First-principles data

## ferroelectric o-phase (Pca21) Hf$_{0.5}$Zr$_{0.5}$O$_{2}$ (111) layer between two grounded Ru (0001) contacts, 6 cation planes thick, ordered alloy, hcp Ru strained to fit the film, abrupt single-domain model, polarization counted from cubic fluorite, with 1/2 O removed for each outermost cation at its top interface, polarized away from the top interface, at the interface that the polarization points toward
r²SCAN+rVV10 results
remark: not checked against measurements
N$_{contacts}$/A for O(film)–Ru(electrode): 6.6 per nm²
shortest contact distance between film O and electrode Ru atoms: 2.04 angstrom
average O(film)–Ru(electrode) contact distance: 2.09 angstrom
N$_{contacts}$/A for Zr(film)–Ru(electrode): 17.7 per nm²
shortest contact distance between film Zr and electrode Ru atoms: 2.95 angstrom
average Zr(film)–Ru(electrode) contact distance: 3.39 angstrom

## P4mm KNbO$_{3}$(001) ferroelectric capacitor with RuO$_{2}$-terminated SrRuO$_{3}$(001) top and bottom electrodes in short circuit, 17 cation planes thick, ending in KO, cubic perovskite SrRuO3 strained to fit the film, abrupt single-domain model, at the interface that the polarization points toward
r²SCAN+rVV10 results
remark: not checked against measurements
N$_{contacts}$/A for O(film)–Ru(electrode): 6.3 per nm²
shortest contact distance between film O and electrode Ru atoms: 1.97 angstrom
average O(film)–Ru(electrode) contact distance: 1.97 angstrom
N$_{contacts}$/A for K(film)–O(electrode): 25.4 per nm²
shortest contact distance between film K and electrode O atoms: 2.81 angstrom
average K(film)–O(electrode) contact distance: 2.81 angstrom

## FE BaTiO$_{3}$ (tetragonal, P4mm, (001) orientation) between the Ru-terminated faces of two RuAl(001) electrodes shorted together, 16 cation planes thick, ending in TiO2 below and BaO above, CsCl-type RuAl strained to fit the film, abrupt single-domain model, polarized toward the top interface, at the interface that the polarization points away from
r²SCAN+rVV10 results
remark: not checked against measurements; the electrode is strained by up to 5.9%
N$_{contacts}$/A for O(film)–Ru(electrode): 12.7 per nm²
shortest contact distance between film O and electrode Ru atoms: 2.05 angstrom
average O(film)–Ru(electrode) contact distance: 2.05 angstrom
N$_{contacts}$/A for Ti(film)–Ru(electrode): 25.4 per nm²
shortest contact distance between film Ti and electrode Ru atoms: 2.89 angstrom
average Ti(film)–Ru(electrode) contact distance: 2.89 angstrom

## P4mm BaTiO$_{3}$(001) ferroelectric capacitor with RuO$_{2}$-terminated SrRuO$_{3}$(001) top and bottom electrodes in short circuit, 17 cation planes thick, ending in BaO, cubic perovskite SrRuO3 strained to fit the film, abrupt single-domain model, with Ca in place of all the outermost cations at its top interface, polarized toward the top interface, at the interface that the polarization points away from
r²SCAN+rVV10 results
remark: not checked against measurements
N$_{contacts}$/A for O(film)–Ru(electrode): 6.4 per nm²
shortest contact distance between film O and electrode Ru atoms: 1.97 angstrom
average O(film)–Ru(electrode) contact distance: 1.97 angstrom
N$_{contacts}$/A for Ba(film)–O(electrode): 25.4 per nm²
shortest contact distance between film Ba and electrode O atoms: 2.89 angstrom
average Ba(film)–O(electrode) contact distance: 2.89 angstrom